Simulation summary

TiSrLi2Se4 in I-42m, no. 121 by HSE06 → calculated VBM–CBM gap 2.32 eV